First-principles data

DFT-r2SCAN run on GaSb (F-43m), in uniaxial strain normal to (111), lateral lattice held finished: energy relative to the unstrained structure at 1.2% tensile strain = 1.4 meV/atom, energy relative to the unstrained structure at 3% tensile strain = 8.5 meV/atom, energy relative to the unstrained structure at 6% tensile strain = 32.5 meV/atom, energy relative to the unstrained structure at 9% tensile strain = 68.8 meV/atom, energy relative to the unstrained structure at 12% tensile strain = 114.4 meV/atom, energy relative to the unstrained structure at 15% tensile strain = 165.2 meV/atom
r2SCAN on r2SCAN+rVV10 geometries run on a free-standing (11-20) film of 10 cation layers cut from wurtzite (P63mc) AlN, with 4 H2O taken up on each face per 27 Å² cell (remark: the same calculation in r2SCAN+rVV10 missed its lab check) finished: γ_surf (mean of both faces, relative to the crystal and free H2O at 0 K) = -2.7 J/m2
r2SCAN on HSE06 geometries run on ordered Hf₀.₅Zr₀.₅O₂ (Pc, monoclinic), silicon-hydrogen pair (Si_Hf–Hᵢ), polar orthorhombic phase, Hf and Zr in alternate (001) planes, charge 0, spin 1/2, about C1 symmetry, nucleus: Zr with 7 O at 2.09 to 2.31 Å, 3.3 Å from the atom with the most spin (remark: this charge is never the stable one; the isotropic part is numerically unsure by about 3 MHz; the isotropic part lacks core polarization; in a test radical the isotropic part was over 25% off the all-electron value) finished: a_iso(⁹¹Zr) = -4.95 MHz
PBEsol on HSE06 geometries run on monoclinic O₂Zr (P2₁/c, monoclinic), tantalum-yttrium pair (Ta_Zr–Y_Zr), +1 charge state, S = 1/2, symmetry close to C1 finished: net unpaired spin on all oxygen atoms combined = 1.05 electrons, net unpaired spin on all tantalum atoms combined = 0.00 electrons, net unpaired spin on all yttrium atoms combined = 0.00 electrons, net unpaired spin on all zirconium atoms combined = -0.05 electrons
r2SCAN-D4//ωB97X-D3(BJ) run on gas-phase reaction Mo(N(CH3)2)4 + cyclo[NHSiH2NHSiH2] → Mo(NHSiH2NHSiH2N(CH3)2)(N(CH3)2)3, second reactant: a molecular model of a silazane ring of two Si; surface modeled: silicon nitride (remark: not checked against measurements; a structure keeps a stray imaginary mode; part of the path wasn't followed, so the barrier may be higher; one step's saddle wasn't found in DFT) finished: H(TS) − ΣH(isolated starting reactants) at 298 K for step 1 of 2 on the singlet path = -1.8 kJ mol⁻¹
r2SCAN ΔSCF run on a-HfO₂ between two Ti₃AlC(001) contacts, Al atom (bonded to 1 O at 1.82 Å and 8 Ti at 2.70 to 3.16 Å; bonded to the added O; in the electrode's outer plane) at interstitial O (1.8 Å into the amorphous HfO2 from the electrode's outer plane) in a stack (remark: atoms' shifts narrowly missed their lab check; one small model of the interface; the stack's own moments are left out) finished: Al 2p XPS peak position in binding energy (E_F = 0, calibrated to one measured peak) = 72.67 eV
DFT-HSE06 run on alpha-quartz O₂Si (P3₂21, trigonal), zirconium-fluorine pair (Zr_Si–Fᵢ), charge 0, spin 1/2, about C1 symmetry, nucleus: F with 1 O at 2.05 Å, 1 Zr at 2.07 Å and 1 Si at 2.34 Å, part of the defect, 2.05 Å from the atom with the most spin (remark: in a test radical the isotropic part was over 25% off the all-electron value) finished: principal value of A(¹⁹F) with the smallest magnitude = -140 MHz, principal fluorine-19 hyperfine coupling of intermediate magnitude = -145 MHz, largest-magnitude ¹⁹F HFC tensor principal component = 1172 MHz, core-polarization contribution to the isotropic ¹⁹F hyperfine constant = -315 MHz
DFT-r2SCAN run on Zn-doped BAs (F-43m, 5.7×10²⁰ cm⁻³, 1.56% of B sites substituted), non-SOC calculation, ordered array of neutral impurities, host at its undoped r2SCAN lattice constants (remark: the same calculation in HSE06 missed its lab check) finished: m_opt (pristine host, rigid-band model, equal hole density) = 0.327 m_0, unscreened free-carrier plasma energy from rigid emptying of the undoped host's valence bands to the same hole concentration = 1.55 eV
detailed balance with unit sticking on r2SCAN+rVV10//rev-vdW-DF2 run on adsorbed ZnF₂ on Pt(111) (remark: the same calculation in rev-vdW-DF2 missed its lab check on binding energies) finished: lg(k_des/s⁻¹) at T = 200 °C = -0.7, lg(k_des/s⁻¹) at T = 300 °C = 2.0, lg(k_des/s⁻¹) at T = 400 °C = 3.8
DFT-PBEsol run on NiSi₂, open step along [11-2] on the (111) surface, structure: fluorite (C1), reconstruction: none, terrace termination: full Si-Ni-Si layer, step height: one layer, vicinal surface: (375), terrace width: 9.5 Å, edge termination: third lowest in PBEsol energy at mid-range μ, least coordinated atom: Ni (CN 4), Si deficiency relative to bulk and terraces: 1 per period (remark: rough, as it depends on the slab's thickness; such dipoles came out smaller than the few measured ones) finished: step dipole moment per repeat unit (positive when it reduces the work function) = -0.032 D
r2SCAN-D4//ωB97X-D3(BJ) run on gas-phase dissociative ionization e⁻ + Sc(NEtMe)2(OH) → Sc(NEtMe)(OH) + NEtMe⁺ (rearranged) + 2 e⁻ (remark: not checked against measurements) finished: thermochemical threshold at 0 K = 8.83 eV
PBEsol ΔSCF on r2SCAN+rVV10 geometries run on bare GaAs(110), N atom (bonded to 2 H and N, and to Ga of the surface) of intact adsorbed N2H4, coverage 0.74 per nm² (remark: not checked against measurements) finished: ΔBE(N 1s) vs. N bonded to 2 H and N in N₂H₄(g) = -0.28 eV
r2SCAN on HSE06 geometries run on α-quartz GeO2 (P3121), Y on Ge's site next to a vacancy of O, charge 0, spin 1/2, about C1 symmetry, nucleus: O with 2 Ge at 1.74 to 1.76 Å, 3.36 Å from the atom with the most spin (remark: this charge is never the stable one) finished: oxygen-17 quadrupole coupling constant (QCC) = -7.26 MHz, Voronoi spin population of the atom = 0.021 electrons
PBEsol on r2SCAN geometries run on NbN (P-6m2), Os migration by the vacancy mechanism, on N's site, paired with a vacancy of N, rich limits set by the pure elements or spontaneous vacancies, ignoring other compounds (remark: the same calculation in r2SCAN missed its lab check; may not be converged with the cell's size; diffusion in real samples may be far faster) finished: Q with thermal equilibrium vacancies (Nb-rich limit) = 3.22 eV, Q with thermal equilibrium vacancies (N-rich limit) = 5.88 eV
r2SCAN + a Boltzmann size-effect model run on BePd₃ (Cmcm, orthorhombic), single-crystalline, (111) top surface, I ∥ [11̄0], specularity parameter p = 0 at all surfaces (remark: not checked against measurements; its bulk resistivity comes from a calculation that missed its lab check) finished: thin-film resistivity at 295 K and 5 nm thickness = 15.8 uOhm cm, thin-film resistivity at 295 K and 10 nm thickness = 11.1 uOhm cm, thin-film resistivity at 295 K and 20 nm thickness = 8.39 uOhm cm
DFT-r2SCAN run on Ga-Zn-O in the amorphous phase (Ga:Zn at. ratio 2:1), O atom (bonded to 2 Ga and 1 Zn; 3.64 Å from the defect) at an O vacancy holding one H (charge +1; as H on metal; the missing O was bonded to 2 Ga and 1 Zn; nearest metals Ga at 1.8 Å, Zn at 2.1 Å, Ga at 2.7 Å, Ga at 3.6 Å and Ga at 3.6 Å) (remark: such values missed their lab check; a learned potential made the glass) finished: ¹⁷O quadrupolar coupling constant C_Q = 6.09 MHz, η (EFG) = 0.45
r2SCAN-D4//rev-vdW-DF2 run on solid Os(C6H8)(C6H6) (C6H8 has SMILES C1=CCCC=C1), molecular crystal, space group P212121, 4 formula units per primitive cell, hypothetical packing copied from the Ru analogue (remark: the same calculation in rev-vdW-DF2 missed its lab check on differences between like compounds) finished: heat of sublimation at 298 K = 88.1 kJ mol⁻¹
HSE06-D3(BJ)//r2SCAN+rVV10 run on hydroxylated monoclinic HfO2(001), with 7.6 bridging OH per nm², reaction O-Zr(C5H5)(NMe2)2* + H2O → O-Zr(C5H5)(NMe2)(OH)* + HNMe2 (co-reactant's ligand exchange; following O-H* + ZrCp(NMe2)3 → O-Zr(C5H5)(NMe2)2* + HNMe2; the grafted Zr is bonded to two O and one OH of the surface), 1.06 nm² cell (remark: r2SCAN+rVV10 missed its lab check on barriers; a higher saddle may lie on the way; the barrier may be largely the molecule's release from another site; the path ends above the lowest product, and the step's own rise may be far lower) finished: largest energy rise from any state to any later state along the reaction coordinate, including product desorption = 0.81 eV
DFT-r2SCAN run on NV (P6̄m2, hexagonal), vacancy-assisted tantalum migration, on the V sublattice, in a pair with one V vacancy (remark: not checked against measurements) finished: E_b(solute–vacancy), with E_b > 0 for attraction = 0.62 eV
optB88-vdW on rev-vdW-DF2 geometries run on clean (100) facet of TiC, ordered monolayer of the carboxylic acid C5H10O2 (R-COOH → RCOO* + ½ H2, R = butyl), molecular coverage 5.36 nm⁻², 1 per periodic cell (remark: this kind of calculation missed its lab check; such changes were mostly too negative; noisy by about 0.05 eV) finished: coating-induced work function change = -0.33 eV
r2SCAN+rVV10 run on F-covered Rh(100) at a coverage of 27.9 F atoms/nm², starting from the clean surface, reaction F(g) → F(surface), 1.15 nm² supercell (remark: this method missed its lab check; a rebuilt layer, which a real surface needn't reach; its electronic state is in doubt; r2SCAN+rVV10's magnetism here may be an artefact) finished: mean energy of reaction for building up this coverage from zero = -3.32 eV
r2SCAN on r2SCAN+rVV10 geometries run on freestanding (0001)-oriented α-Al₂O₃ (corundum structure, R3̄c) film 7 cation layers thick, indexed on a 4.8 × 4.8 × 13.0 Å cell, 2×2 cell, bare, 2 Mg for Al and 1 O vacancy per 78 Å² cell, dopants in the second cation layer (remark: not checked against measurements) finished: solution energy (taking up rock-salt MgO and giving off corundum) = 1.487 eV per Mg, change in vacuum-level discontinuity on dopant incorporation (surface near the dopants minus remote surface) = -0.10 eV
PBEsol on rescaled r2SCAN geometries run on Si₂Zr (Cmcm, orthorhombic), O trapped at a vacancy of Zr, O coordination: 2 Si, incl. E_f(V_Zr) vs. elemental Zr, O source: O₂ gas (remark: not checked against measurements) finished: solution energy without ZPE correction = 1.70 eV, solution energy including r2SCAN zero-point energy = 1.74 eV
r2SCAN on HSE06 geometries run on alpha-Al2O3 (R-3c), Ga on Al's site next to N on O's site, charge 0, spin 1/2, about C1 symmetry, nucleus: O with 4 Al at 1.87 to 2.02 Å, 2.66 Å from the atom with the most spin (remark: in a test radical the isotropic part was over 25% off the all-electron value) finished: Fermi contact hyperfine coupling a_iso of ¹⁷O = -17.6 MHz, electron–nuclear dipolar coupling constant T for ¹⁷O (A∥ = A_iso + 2T) = -8.31 MHz